Computed values

Compound, Symmetry, Method, Theoretical electronic band gap [eV]
Al3In2As5, "C2, monoclinic", HSE06@PBE, 1.72